Calculated properties

Q: What does PBE+D3(BJ) give for a free-standing 2D crystal of ordered In$_{0.5}$Ga$_{0.5}$Te (Pm) (2 layers thick)?
A: The hole mass (harmonic mean over directions) is 1.077 m_e.

Q: What does DFT (PBEsol) give for ordered Ta$_{0.25}$Nb$_{0.75}$N (C2) (remark: doubtful)?
A: The hole mass (harmonic mean over directions) is 0.828 m_e.

Task: estimate the PBE+D3(BJ) result for a free-standing 2D crystal of ordered In$_{0.5}$Ga$_{0.5}$Se (P3m1) (1L).
Answer: hole mass (harmonic mean over directions) 3.438 m_e

Q: What does r2SCAN meta-GGA give for Al$_{3}$AsPSb (C222$_{1}$)?
A: The hole mass (harmonic mean over directions) is 0.273 m_e.

Q: What does r²SCAN+D3(BJ) give for ordered GaS$_{0.25}$Se$_{0.75}$ (Cm)?
A: The hole mass (harmonic mean over directions) is 0.362 m_e.

Task: estimate the PBE+D4 result for KNa$_{2}$S$_{4}$Sb (I$\bar{4}$2m).
Answer: hole mass (harmonic mean over directions) 1.063 m_e

Q: What does PBE+D3(BJ) give for a free-standing 2D crystal of rhombohedral MoS$_{2}$ (1L)?
A: The hole mass (harmonic mean over directions) is 0.577 m_e.

Task: estimate the r2SCAN meta-GGA result for AsGa$_{4}$In$_{2}$P$_{5}$ (Cm).
Answer: hole mass (harmonic mean over directions) 0.199 m_e and energy of mixing from InGa2P3 and InGa2As3 in the Cm structure 4.382 meV/atom

Task: estimate the optB86b-vdW result for rhombohedral GeBiSbTe4 (R3m).
Answer: hole mass (harmonic mean over directions) 0.132 m_e

Q: What does DFT (PBEsol) give for Si3Ge3N8 (R-3m)?
A: The hole mass (harmonic mean over directions) is 0.833 m_e and the energy of mixing from Si3N4 and Ge3N4 in the Fd-3m structure is -27.80 meV/atom.

Q: What does r2SCAN meta-GGA give for ordered Cs$_{1.5}$K$_{0.5}$PtC$_{2}$ (P3m1) (remark: doubtful)?
A: The hole mass (harmonic mean over directions) is 0.388 m_e.

Task: estimate the r²SCAN+D3(BJ)-ATM result for Br$_{3}$Cl$_{3}$Rb$_{2}$Sn (Fmm2) (remark: doubtful).
Answer: hole mass (harmonic mean over directions) 1.060 m_e

Task: estimate the optB86b-vdW result for O$_{4}$PbSn$_{2}$ (P4$_{2}$/mbc) (remark: doubtful: the gap is so narrow that the bands may be inverted).
Answer: hole mass (harmonic mean over directions) 0.923 m_e

Q: What does r2SCAN meta-GGA give for ordered Ga$_{0.25}$Al$_{0.75}$P$_{0.25}$Sb$_{0.5}$As$_{0.25}$ (Pm)?
A: The hole mass (harmonic mean over directions) is 0.258 m_e and the energy of mixing from GaAl3PAs3 and GaAl3PSb3 in the Pm structure is 5.234 meV/atom.

Q: What does revPBE give for ordered Cs$_{0.25}$Rb$_{0.75}$Br$_{0.5}$I$_{0.5}$ (I4mm)?
A: The hole mass (harmonic mean over directions) is 1.447 m_e and the energy of mixing from Cs2BrI and Rb2BrI in the P4/mmm structure is 3.518 meV/atom.

Task: estimate the r²SCAN+rVV10 result for NiPt$_{3}$Sb$_{4}$Y$_{4}$ (P$\bar{4}$3m).
Answer: hole mass (harmonic mean over directions) 0.149 m_e, shear modulus (Hill average) 55.94 GPa, Young's modulus (Hill average) 143.1 GPa, highest zone-centre vibration of the computed cell 213.2 cm⁻¹, energy of mixing from YNiSb and YPtSb in the F-43m structure 8.951 meV/atom and Poisson's ratio (Hill average) 0.279

Q: What does r2SCAN meta-GGA give for Cd$_{2}$IP (R3m)?
A: The hole mass (harmonic mean over directions) is 0.175 m_e.

Q: What does DFT (PBE) give for B$_{2}$InN$_{7}$Sc$_{4}$ (Cm)?
A: The hole mass (harmonic mean over directions) is 0.617 m_e.

Task: estimate the PBEsol+D3(BJ) result for chalcopyrite ZnGeP2 (I-42d).
Answer: hole mass (harmonic mean over directions) 0.170 m_e
Measurements on ZnGeP2 (I-42d) find a hole mass of 0.5 m_e (260 to 430 K, transport).

Q: What does GFN1-xTB (tight binding) give for Mo3Se2S4 (P1) (remark: doubtful: it relaxed to a cell whose proportions differ from the given one's by over 8%)?
A: The hole mass (harmonic mean over directions) is 1.170 m_e, the shear modulus (Hill average) is 25.55 GPa, the Young's modulus (Hill average) is 65.62 GPa, the highest zone-centre vibration of the computed cell is 379.0 cm⁻¹ and the energy of mixing from MoSe2 and MoS2 in the R3m structure is -22.65 meV/atom.

Task: estimate the r2SCAN meta-GGA result for ordered AlP$_{0.75}$As$_{0.25}$ (R3m).
Answer: hole mass (harmonic mean over directions) 0.365 m_e

Q: What does DFT (PBE) give for Al5In3O12 (P1) (remark: doubtful)?
A: The hole mass (harmonic mean over directions) is 4.275 m_e.

Q: What does PW91 give for ordered Hf$_{0.5}$Ti$_{0.5}$S$_{2}$ (Pc)?
A: The hole mass (harmonic mean over directions) is 0.368 m_e.

Task: estimate the PBE+D3(BJ) result for Bi$_{3}$SbSe$_{2}$Te$_{4}$ (Cm) (remark: doubtful: the gap is so narrow that the bands may be inverted).
Answer: hole mass (harmonic mean over directions) 0.079 m_e

Q: What does PBEsol+D3 give for GeS$_{2}$ (P4$_{2}$/nmc)?
A: The hole mass (harmonic mean over directions) is 1.163 m_e.

Q: What does DFT-LDA give for P-AuBr?
A: The hole mass (harmonic mean over directions) is 0.931 m_e.

Q: What does DFT-LDA give for Cd$_{3}$MgTe$_{6}$Zn$_{2}$ (P31m)?
A: The hole mass (harmonic mean over directions) is 0.210 m_e, the shear modulus (Hill average) is 16.78 GPa, the Young's modulus (Hill average) is 44.88 GPa, the Poisson's ratio (Hill average) is 0.338, the longitudinal speed of sound in a polycrystal is 3.510 km/s and the transverse speed of sound in a polycrystal is 1.738 km/s.

Task: estimate the rev-vdW-DF2 result for ordered GeSe$_{0.5}$Te$_{0.5}$ (P2$_{1}$/m) (remark: doubtful: the gap is so narrow that the bands may be inverted).
Answer: hole mass (harmonic mean over directions) 0.126 m_e

Task: estimate the PBE+D4 result for a free-standing 2D crystal of ordered InTe$_{0.5}$Se$_{0.5}$ (R3m) (1L).
Answer: hole mass (harmonic mean over directions) 0.224 m_e

Q: What does GLLB-SC give for S$_{3}$Se$_{3}$TiZr$_{2}$ (R3)?
A: The hole mass (harmonic mean over directions) is 0.301 m_e.

Q: What does DFT (PBE) give for BGa$_{3}$P$_{4}$ (P$\bar{4}$3m)?
A: The hole mass (harmonic mean over directions) is 0.301 m_e, the shear modulus (Hill average) is 62.65 GPa, the Young's modulus (Hill average) is 152.9 GPa, the highest zone-centre vibration of the computed cell is 563.8 cm⁻¹, the energy of mixing from GaP and BP in the F-43m structure is 140.1 meV/atom and the Poisson's ratio (Hill average) is 0.221.

Q: What does r2SCAN meta-GGA give for ordered Mg$_{0.5}$Cd$_{0.5}$AlInS$_{4}$ (Imm2) (remark: doubtful)?
A: The hole mass (harmonic mean over directions) is 1.104 m_e.